Computed values

With r²SCAN, we obtain for Na3K2F5 in I4/mmm a lowest optical phonon at the zone centre (negative if imaginary) of 57.35 cm⁻¹, a mean electronic relative permittivity of 1.878, a long-wavelength refractive index (mean over directions) of 1.370 and a birefringence (extraordinary less ordinary index) of -0.011.
With MACE-MPA-0 (machine-learned potential), we obtain for Pt2Ru3 in P-3m1 a lowest optical phonon at the zone centre (negative if imaginary) of -54.71 cm⁻¹.
Calculations on Fe2AsBr in P-6m2 with SevenNet-l3i5 (machine-learned potential) yield a lowest optical phonon at the zone centre (negative if imaginary) of -87.70 cm⁻¹.
With PET-MAD-S 1.6 (machine-learned potential), we obtain for AlIn2NAs2 in P3m1 a lowest optical phonon at the zone centre (negative if imaginary) of 41.99 cm⁻¹.
With GGA-PBE, we obtain for TaCuO3 in Cmcm a lowest optical phonon at the zone centre (negative if imaginary) of 45.37 cm⁻¹.
With rigid-ion Morse (force field), we obtain for ZnSnO3 in Cm a lowest optical phonon at the zone centre (negative if imaginary) of -52.18 cm⁻¹.
With GGA-PBEsol, we obtain for a sheet of molybdenum ditelluride (+2.4% biaxial strain in its plane) a lowest optical phonon at the zone centre (negative if imaginary) of 116.6 cm⁻¹.
With GGA-PBEsol, we obtain for Sn2Si3 in Cm (-1% biaxial strain in the (001) plane) a lowest optical phonon at the zone centre (negative if imaginary) of 56.84 cm⁻¹.
With GGA-PBEsol, we obtain for HfZrPb2O6 in P4mm a lowest optical phonon at the zone centre (negative if imaginary) of -56.21 cm⁻¹.
Calculations on AlPbS2F in P4/mmm (+6.75% shear strain between [001] and [100]) with DFT-LDA yield a lowest optical phonon at the zone centre (negative if imaginary) of -66.67 cm⁻¹.
With GGA-PBEsol, we obtain for Ti2CaBaO6 in Fm-3m (+2% biaxial strain in the (110) plane) a lowest optical phonon at the zone centre (negative if imaginary) of -211.5 cm⁻¹.
Calculations on wurtzite cadmium selenide in P63mc with GGA-PBEsol yield a lowest optical phonon at the zone centre (negative if imaginary) of 33.03 cm⁻¹.
With MACE-MPA-0 (machine-learned potential), we obtain for Ru2WTi in P4/mmm a lowest optical phonon at the zone centre (negative if imaginary) of 98.87 cm⁻¹.
Calculations on TiPBr in P-6m2 (-0.75% biaxial strain in the (0001) plane) with rVV10 yield a lowest optical phonon at the zone centre (negative if imaginary) of 10.89 cm⁻¹.
With GGA-PBEsol, we obtain for AlInP2 in P-4m2 (+2% biaxial strain in the (001) plane) a lowest optical phonon at the zone centre (negative if imaginary) of 60.98 cm⁻¹.
With optB86b-vdW, we obtain for Ir3Pa in Pm-3m (+2.4% biaxial strain in the (001) plane) a lowest optical phonon at the zone centre (negative if imaginary) of 113.6 cm⁻¹.
Calculations on CdCl2-type NiCl2 in R-3m (at 3 GPa) with PET-OMat-S+D3(BJ) (machine-learned potential) yield a lowest optical phonon at the zone centre (negative if imaginary) of 186.3 cm⁻¹.
Calculations on TaMoRu3Co3 in P4mm with MACE-MPA-0 (machine-learned potential) yield a lowest optical phonon at the zone centre (negative if imaginary) of 104.5 cm⁻¹.
With GGA-PBEsol, we obtain for orthorhombic perovskite barium titanate (-0.75% biaxial strain in the (010) plane) a lowest optical phonon at the zone centre (negative if imaginary) of 82.84 cm⁻¹, a mean electronic relative permittivity of 6.203 and a long-wavelength refractive index (mean over directions) of 2.491. When unstrained BaTiO3 (P4mm) is measured, the electronic permittivity is 5.76 (approximate, square of visible refractive index 2.4). When unstrained BaTiO3 (orthorhombic, Amm2) is measured, the refractive index is 2.395 (at 589 nm, least principal value).
Calculations on Cs4SeS4 in P-43m with PET-MAD-S 1.6 (machine-learned potential) yield a lowest optical phonon at the zone centre (negative if imaginary) of 34.85 cm⁻¹.
With PBE+D3(BJ), we obtain for Ga2TeSe in R3m a lowest optical phonon at the zone centre (negative if imaginary) of 49.26 cm⁻¹.
Calculations on NaO3Br in P213 with GGA-PBEsol yield a lowest optical phonon at the zone centre (negative if imaginary) of 68.65 cm⁻¹, a mean electronic relative permittivity of 2.906, a long-wavelength refractive index (mean over directions) of 1.705 and a birefringence (extraordinary less ordinary index) of 0.000. When NaO3Br (P213) is measured, the refractive index is 1.6168 (cubic, at 589 nm).
With r²SCAN+rVV10, we obtain for gallium phosphide in P63/mmc a lowest optical phonon at the zone centre (negative if imaginary) of -89.53 cm⁻¹.
Calculations on BiAgK2Sb2 in P-4m2 with PET-MAD-S 1.6 (machine-learned potential) (remark: doubtful: it relaxed to a cell whose proportions differ from the given one's by over 8%) yield a lowest optical phonon at the zone centre (negative if imaginary) of 53.90 cm⁻¹.